Simulation summary

compound & symmetry & case & method & remark & result \\
\hline
Li3NbO4 & I-43m & Cd substituting for Li, 1 in 12 & AM05 & - & net spin magnetization integrated over the cell 0.999 μ_B; highest spin moment of any atom 0.544 μ_B \\
monoclinic Ga$_{10}$AgLa$_{2}$ & C2/m, monoclinic & - & PET-OMAD-S (machine-learned potential) & - & formation enthalpy -0.37 eV per atom \\
monoclinic Ga$_{2}$La$_{5}$ & C2/c, monoclinic & (001) face, 8.7 Å thick film & r2SCAN & - & γ$_{surf}$ 0.82 J/m^2 \\
tetragonal ordered Mn$_{3}$Al$_{0.5}$Ga$_{0.5}$ & P4/mmm, tetragonal & - & LDA & - & mean density of states in a window of roughly ±0.4 eV centred on E$_{F}$ 1.462 states/eV per atom; spin polarization near the Fermi level 13.25 %; highest spin moment of any atom 0.769 μ_B; E$_{MAE}$ (easy axis > 0) -0.091 meV/atom; magnetocrystalline anisotropy energy per unit volume (positive values favor an easy axis) -1.296 MJ/m³; orbital magnetic moment of the most magnetic element 0.008 μ_B \\
orthorhombic Ni$_{7}$Pt$_{4}$Fe$_{5}$ & Pmmm, orthorhombic & zinc on the nickel site (site 1 of 5), 7.14% Zn-doped & PBEsol & - & a-axis lattice constant 3.630 Å; b lattice parameter 3.678 Å; lattice parameter c 14.49 Å; ⟨d$_{NN}$⟩ (dopant site, 12-fold coordination) 2.598 Å; per-atom volume change ΔV/V$_{0}$ 0.791 % \\
Heusler AlCo$_{2}$Ta & - & (110) face, 8.3 Å thick film & HISS & - & calculated bandgap 0.00 eV \\
orthorhombic Ga$_{5}$Co$_{2}$Sr & Immm, orthorhombic & (100) face, 4.0 Å thick film & r2SCAN & - & mean nearest-neighbour distance 2.424 Å; film thickness measured between the outermost atomic centers 2.680 Å; min. internuclear distance 2.308 Å \\
Pd3Au & I4/mmm & neutral Au-on-Pd antisite (site 1 of 2), 32-atom cell, Au-rich & HSE06 & doubtful: it includes the strain energy of another functional's geometry & E$_{form}$ -0.29 eV \\
tetragonal SnAg & I4/m, tetragonal & (110) face, 22.5 Å thick film & HSE06 & - & calculated bandgap 0.00 eV \\
tetragonal AlFeSi & I4mm, tetragonal & neutral silicon vacancy, 27-site supercell & PBEsol+DMFT & - & largest screened d-shell local moment in the paramagnetic phase 0.642 μ_B; largest instantaneous d-shell magnetic moment 1.700 μ_B \\
monoclinic ordered W$_{1.5}$Mo$_{0.5}$C & P2/m, monoclinic & neutral carbon vacancy (site 3 of 4), 36-site supercell & mBEEF & - & mean density of states in a window of roughly ±0.4 eV centred on E$_{F}$ 0.489 states/eV per atom \\
monoclinic AuAsTe & C2/m, monoclinic & (100) face, 11.9 Å thick film & WC & doubtful: it includes the strain energy of another functional's geometry & γ$_{surf}$ 0.29 J/m^2 \\
Ga2AlAs3 & P31m & (10-10) surface, 6.0 Å film & r2SCAN & - & conduction band minimum below the vacuum level 4.44 eV \\
rhombohedral FeV$_{3}$Ti$_{2}$ & R-3m, rhombohedral & - & r2SCAN+rVV10 & - & mean density of states in a window of roughly ±0.4 eV centred on E$_{F}$ 0.996 states/eV per atom \\
monoclinic Ga$_{5}$In$_{2}$P$_{7}$ & Cm, monoclinic & silicon on the gallium site (site 1 of 5), on 1 of 10 sublattice sites & r2SCAN & - & calculated largest E$_{g}$ near the Fermi energy 1.340 eV; calculated energy of the lowest unoccupied state relative to the highest occupied state 0.000 eV \\
orthorhombic IrFe$_{3}$ & Pmmn, orthorhombic & - & PET-OMat-S (machine-learned potential) & - & average volume per atom 12.1 Å3/atom \\
4Hb-TaS$_{2}$ & P6$_{3}$/mmc, hexagonal & nickel on the tantalum site (site 1 of 2), 25% Ni-doped & r2SCAN & - & mean density of states in a window of roughly ±0.4 eV centred on E$_{F}$ 0.402 states/eV per atom; spin polarization near the Fermi level -14.74 %; net spin magnetization integrated over the cell 0.915 μ_B; highest spin moment of any atom 0.241 μ_B \\
tetragonal Cu$_{2}$Ni$_{3}$Co & P4mm, tetragonal & (110) face, 3.5 Å thick film & EAM (force field) & - & γ$_{surf}$ 1.82 J/m^2 \\
cubic Ni$_{3}$Mo & Pm-3n, cubic & neutral molybdenum vacancy, 32-atom simulation cell, Ni-rich chemical potentials & TM & doubtful: it includes the strain energy of another functional's geometry & E$_{form}$ 3.09 eV \\
V5Se4 & I4/m & - & MS1 & - & mean density of states in a window of roughly ±0.4 eV centred on E$_{F}$ 0.670 states/eV per atom \\
orthorhombic PdRu$_{5}$Zr$_{6}$ & Immm, orthorhombic & (001) face, 6.9 Å thick film & r2SCAN & - & work function φ 4.25 eV \\
monoclinic Ni$_{2}$PdPtSiGe$_{3}$ & Pm, monoclinic & - & MACE-MPA-0 (machine-learned potential) & - & formation enthalpy -0.42 eV per atom \\
trigonal La$_{3}$As$_{2}$S & P-3m1, trigonal & - & PET-MAD-S 1.6 (machine-learned potential) & without LO-TO splitting & highest-frequency Γ mode without LO–TO splitting 220 cm-1 \\
tetragonal Ra$_{2}$TeH$_{2}$ & I4/mmm, tetragonal & (101) face, 12.7 Å thick film & HSEsol & - & calculated smallest direct gap 2.302 eV \\
A15 RhNb$_{3}$ & - & palladium on the niobium site, on 1 of 24 sublattice sites & r2SCAN & - & mean density of states in a window of roughly ±0.4 eV centred on E$_{F}$ 0.834 states/eV per atom \\
trigonal V$_{2}$MnBaK$_{2}$O$_{8}$ & P-3m1, trigonal & neutral oxygen vacancy (2-fold site), 28-site supercell & r2SCAN & - & net spin magnetization integrated over the cell 10 μ_B; highest spin moment of any atom 4.304 μ_B \\
trigonal W$_{2}$TaTi & P-3m1, trigonal & neutral titanium on the tungsten site (next to 4 Ta, 3 Ti and 1 W), 36-site supercell & r2SCAN & - & mean radial displacement of the defect's first coordination shell (positive outward) 0.033 Å; largest host-atom relaxation distance 0.042 Å \\
cubic Ir$_{3}$Si$_{7}$ & Im-3m, cubic & neutral iridium vacancy, 40-atom simulation cell, Ir-rich chemical potentials & mBEEF & doubtful: it includes the strain energy of another functional's geometry & E$_{form}$ 5.71 eV \\
orthorhombic Ga$_{2}$PtZr & Pnma, orthorhombic & (001) face, 14.8 Å thick film & r2SCAN+SOC & - & mean density of states in a window of roughly ±0.2 eV centred on E$_{F}$ 0.424 states/eV per atom \\
LaPdZn2Si & Imm2 & - & optB88-vdW & - & mean density of states in a window of roughly ±0.4 eV centred on E$_{F}$ 0.525 states/eV per atom \\
tetragonal ZnNb$_{2}$Hf$_{2}$ & I4/mmm, tetragonal & (110) face, 9.4 Å thick film & LDA & - & mean density of states in a window of roughly ±0.2 eV centred on E$_{F}$ 1.025 states/eV per atom \\
monoclinic ordered Sr$_{0.75}$Ca$_{0.25}$Al$_{2}$ & Cm, monoclinic & zirconium on the strontium site (next to 12 Al, 1 Ca and 3 Sr), on 1 of 9 sublattice sites & r2SCAN & - & mean density of states in a window of roughly ±0.4 eV centred on E$_{F}$ 0.464 states/eV per atom \\